First-principles data

We ran rev-vdW-DF2//r2SCAN+rVV10 on the reaction Hf(NMe2)4 → C8H23HfN4* + H* (by C-H scission; Hf(NMe2)4 = tetrakis(dimethylamido)hafnium) at a full inhibitor layer of trimethylamine (bound by NMe3 → C3H8N* + ½ H2; 3.2 per nm²) on Ru(0001) (clean surface) (1.57 nm² cell) (remark: not checked against measurements) and found that its transition-state level, with the zero of energy at the separated reactants is 0.72 eV, its Ea from the adsorbed state is 1.40 eV, its ETS(inhibited) − ETS(uninhibited), each at its best site is 3.56 eV and its reaction energy before product desorption, relative to the separated reactants is 0.19 eV.